DFT results

C4 Nb1 Ta1 W2 (P3m1, no. 156)
functional: DFT-PBE
density of states within about 0.4 eV of the Fermi level: 0.352 states/eV per atom

Cs2IBr (P4/mmm)
functional: DFT (LDA)
elastic Debye temperature: 109.3 K